DFT results

Sc on Ce's site in ceria (CeO2) [Fm-3m] was studied in r²SCAN, where its metastable transition level above valence band (0/-1) equals 0.18 eV.